Formula  Space group  Case  Functional  Longest center-to-vertex distance in the In coordination polyhedron [Å]  Mean transverse normal strain [%]
InAl$_{2}$N$_{3}$  Cmc2$_{1}$  +0.75% uniaxial strain along [001]  DFT-r2SCAN  2.158  -0.163